[r2SCAN+rVV10] Mo adatom on Al(110): d_TS(ad–Al), shortest, lowest-barrier hop = 2.46 angstrom, height above the topmost atom of the clean surface at the saddle point of the lowest-barrier hop = 0.57 angstrom, abs(μ_spin) on the adatom (Hirshfeld, easiest-hop saddle) = 0.51 μ_B
[RPBE//rev-vdW-DF2] the reaction cyclo[C(CCH3)CHCH(O)CHCH]* → cyclo[C(CCH2)CHCH(O)CHCH]* + H* on Ru(10-11): activation barrier relative to the adsorbed reactant = 0.49 eV
[LAK on r2SCAN geometries] amorphous In-Ga oxide (In:Ga = 3:1), O atom (bonded to 4 In; 2.85 Å from the defect) at an O vacancy (charge +2; the missing O was bonded to 4 In; nearest metals In at 2.3 Å, In at 2.3 Å, In at 2.5 Å, In at 3.0 Å and In at 3.2 Å) (remark: such values missed their lab check; a learned potential made the glass; includes a lasting rearrangement of the glass; the sign means little, as η is near 1): ¹⁷O quadrupole coupling C_Q (eQV_zz/h) = 3.01 MHz
[ωB97M-V//ωB97X-D3(BJ)] the gas-phase dissociation SiMe2F⁻ → SiMe2⁻ + F (remark: not checked against measurements): D(0 K) = 6.29 eV